Simulation summary

HSE06 predicts that CaRhSiN [P4/nmm] has a formation energy of -1.15 eV per atom.
r²SCAN predicts that CuAgIn₂Te₄ [Pm] ((2,2) superlattice) has a formation energy of -0.31 eV per atom.
PBEsol gives PbSnTeSe [Pc] ((2,2) superlattice) a mean atomic volume of 30.4 Å³/atom.
PET-MAD-S 1.6 (machine-learned potential) gives AgGa₃AsPSe₂ [Pmm2] ((3,3) superlattice) a mean atomic volume of 23.2 Å³/atom.
PBEsol+SOC gives LuVCo₄ [F-43m] (remark: doubtful) a total magnetic moment per atom of 0.26 μ_B/atom.
r²SCAN predicts that Na2SiO3 [Cmc21] has a formation energy of -2.60 eV per atom. When it is measured, the formation enthalpy is -1554.9 kJ/mol (298 K).
PET-OMAD-S (machine-learned potential) predicts that Mg2ZnCdSSe3 [Cm] (1 + 1 superlattice) has a Hill-averaged shear modulus GH of 16.34 GPa, an E_Hill of 44.38 GPa, a highest phonon frequency at q = 0 for the cell used in the calculation of 316.9 cm^-1, a Poisson's ratio νH in the Hill approximation of 0.358, an aggregate compressional wave velocity VP of 4.214 km s⁻¹ and a polycrystalline transverse sound velocity of 1.982 km s⁻¹.
r²SCAN gives FeRuAlP [Pmm2] (1 + 1 superlattice) (remark: doubtful) a formation energy of -0.26 eV per atom.
MVS gives Ti₄Ga₂GeC [P-6m2] ((2,2) superlattice) a DOS near EF (about ±0.4 eV) of 0.597 states/eV per atom.
PBEsol gives Mg₂YLuAu₄Zn₄ [P2/m] ((1,1) superlattice) a DOS near EF (about ±0.4 eV) of 0.433 states/eV per atom.
r²SCAN predicts that ZnInAsSe [R3m] has a mean atomic volume of 25.8 Å³/atom.
HSE06 gives Sc₂BiSb [P3m1] ((2,2) superlattice) a DOS near EF (about ±0.4 eV) of 0.149 states/eV per atom.
PBEsol+U gives BaSrFeRuO6 [F-43m] (1 + 1 superlattice) (remark: not the ground state) a total magnetic moment per atom of 0.72 μ_B/atom.
SevenNet-l3i5 (machine-learned potential) gives HgGeSb2 [I-42d] a formation energy of 0.08 eV per atom.
PBEsol+U predicts that GdVO4 [I41/amd] (remark: doubtful) has a harmonic mean of the directional hole effective masses of 4.927 m₀.
PBEsol gives TiWMoCo [Imm2] a mean atomic volume of 14.3 Å³/atom.
PBEsol predicts that V2MnAl [P42/mmc] has a DOS near EF (about ±0.4 eV) of 0.819 states/eV per atom.
LDA (VWN) predicts that Ir₃Rh₃Sn₂ [R-3m] ((1,1) superlattice) has a DOS near EF (about ±0.4 eV) of 1.085 states/eV per atom.
r²SCAN predicts that NbVFe [Pmmn] ((2,2) superlattice) has a mean atomic volume of 13.7 Å³/atom.
r²SCAN+rVV10 predicts that CuNiO₂ [Pmmm] ((3,3) superlattice) has a calculated bandgap energy of 0.00 eV. Experimentally, CuNiO2 (phase not stated) has a band gap of 2.4 eV (sol-gel film, grain size 115 nm).
SCAN+rVV10 gives Sb₃TeS [P2/c] ((2,2) superlattice) a DOS near EF (about ±0.4 eV) of 0.398 states/eV per atom.
HSE12s gives PtIn2 [Fm-3m] a calculated bandgap energy of 0.00 eV.
LDA gives Zr₂Ti₂Ag [Cmmm] ((1,1) superlattice) a DOS near EF (about ±0.4 eV) of 1.177 states/eV per atom.
PBEsol gives ordered CrCoSi₀.₅Ge₀.₅ [P-6m2] ((1,1) superlattice) a mean atomic volume of 11.4 Å³/atom.